We ran PBEsol on Mg₂PdZn (P4/mmm, tetragonal) (uniaxial strain ∥ [110]: -1%) and found that its lowest optical phonon frequency at Γ (imaginary shown as negative) is 100.2 cm^-1.
When HgZnSSe (P3m1, trigonal) (+0.8% (0001) biaxial strain) is calculated with Stillinger-Weber (force field), the lowest optical phonon frequency at Γ (imaginary shown as negative) is 39.16 cm^-1.
We ran PET-OMAD-S (machine-learned potential) on Mg2GeSiN4 (P21) and found that its lowest optical phonon frequency at Γ (imaginary shown as negative) is 179.2 cm^-1.
We ran GFN1-xTB (tight binding) on Si₅Ge₇ (Cm, monoclinic) and found that its lowest optical phonon frequency at Γ (imaginary shown as negative) is 53.64 cm^-1.
We ran PBE on half-Heusler MgNiBi (F4̄3m, cubic) and found that its lowest optical phonon frequency at Γ (imaginary shown as negative) is 147.0 cm^-1.
When CuAu-ordered InGaSb₂ (P4̄m2, tetragonal) (uniaxial strain ∥ [110]: +2%) is calculated with AM05, the lowest optical phonon frequency at Γ (imaginary shown as negative) is 45.73 cm^-1.
When Cs2GeCl3I3 (R3m) is calculated with SevenNet-l3i5+D3(BJ) (machine-learned potential), the lowest optical phonon frequency at Γ (imaginary shown as negative) is 22.95 cm^-1.
We ran GFN1-xTB (tight binding) on B₄N₃As (P6̄m2, hexagonal) (remark: doubtful: it relaxed to a cell whose proportions differ from the given one's by over 8%) and found that its lowest optical phonon frequency at Γ (imaginary shown as negative) is -715.4 cm^-1.
We ran PBEsol on zincblende copper(I) bromide (uniaxially strained by +2% along [111], zero transverse strain) and found that its lowest optical phonon frequency at Γ (imaginary shown as negative) is 137.2 cm^-1.
When GaAl₂BN₄ (P3m1, trigonal) is calculated with PET-OMAD-S (machine-learned potential), the lowest optical phonon frequency at Γ (imaginary shown as negative) is 128.1 cm^-1.
We ran r2SCAN on wurtzite GaP (P63mc) (+2.4% uniaxial strain along [11-20]) and found that its lowest optical phonon frequency at Γ (imaginary shown as negative) is 81.01 cm^-1 and its ⟨ε_∞⟩ is 9.267. In the lab, unstrained GaP (F-43m) shows an electronic permittivity of 9.1 (optical dielectric constant).
When Hf₃CrC₂N₂ (P4mm, tetragonal) is calculated with MACE-MPA-0 (machine-learned potential), the lowest optical phonon frequency at Γ (imaginary shown as negative) is 46.51 cm^-1.
When IrPdNi6Si8 (Pm) is calculated with MACE-MPA-0 (machine-learned potential), the lowest optical phonon frequency at Γ (imaginary shown as negative) is 80.31 cm^-1.
We ran PBEsol on a sheet of PtSSe and found that its lowest optical phonon frequency at Γ (imaginary shown as negative) is 208.1 cm^-1.
When TlGaSeTe (P6̄m2, hexagonal) is calculated with PET-OMat-S+D3(BJ) (machine-learned potential), the lowest optical phonon frequency at Γ (imaginary shown as negative) is 16.70 cm^-1.
We ran PBEsol on tetragonal STO (uniaxial strain ∥ [001]: +1%) and found that its lowest optical phonon frequency at Γ (imaginary shown as negative) is -133.4 cm^-1.
We ran SevenNet-0+D3(BJ) (machine-learned potential) on GaAlO₃ (R3c, rhombohedral) and found that its lowest optical phonon frequency at Γ (imaginary shown as negative) is 177.5 cm^-1.
When rhombohedral aluminum carbide (R3̄m, rhombohedral) (+4.5% biaxial (0001) strain at constant perpendicular cell length) is calculated with PBE, the lowest optical phonon frequency at Γ (imaginary shown as negative) is 169.6 cm^-1.
When titanium dioxide (Pnma, orthorhombic) is calculated with PBE, the lowest optical phonon frequency at Γ (imaginary shown as negative) is 30.11 cm^-1, the ⟨ε_∞⟩ is 4.351 and the directionally averaged long-wavelength refractive index is 2.086. Experimentally, TiO2 (phase not stated) has a refractive index of 2.5 (white pigment). Experimentally, TiO2 (rutile, P42/mnm) has an electronic permittivity of 7.37 (weighted mean over directions).
When In2SeS (P63mc) (at 4 GPa) is calculated with PBEsol+D3, the lowest optical phonon frequency at Γ (imaginary shown as negative) is 29.06 cm^-1.
We ran PBE on thortveitite-type magnesium pyroarsenate (+3% biaxial (010) strain at constant perpendicular cell length) and found that its lowest optical phonon frequency at Γ (imaginary shown as negative) is -93.63 cm^-1.
When Ga₃PAsSb (P3m1, trigonal) is calculated with PBE, the lowest optical phonon frequency at Γ (imaginary shown as negative) is 45.21 cm^-1.
We ran PBE on InGaN₂ (P4̄m2, tetragonal) and found that its lowest optical phonon frequency at Γ (imaginary shown as negative) is 144.0 cm^-1.
We ran rev-vdW-DF2 on zinc-blende HfC (F-43m) (+2.4% uniaxial strain along [111], other dimensions held) and found that its lowest optical phonon frequency at Γ (imaginary shown as negative) is 531.4 cm^-1.